Calculated properties

tetragonal Pd7GaP2Te2 (space group I4/mmm) by r2SCAN => unscreened plasma energy of free electrons 4.85 eV, least unscreened plasma energy over polarisations 1.64 eV, lowest plasmon 16.37 eV, plasmonic quality −ε1/ε2 at 633 nm 0.48, sunlight absorbed by an opaque piece 33 %, daylight through a 10 nm film 20 %
hexagonal SrNi2Al9 (space group P6/mmm) by r2SCAN => unscreened plasma energy of free electrons 4.22 eV, least unscreened plasma energy over polarisations 3.89 eV, lowest plasmon 14.77 eV, plasmonic quality −ε1/ε2 at 633 nm 0.02, sunlight absorbed by an opaque piece 37 %, daylight through a 10 nm film 11 %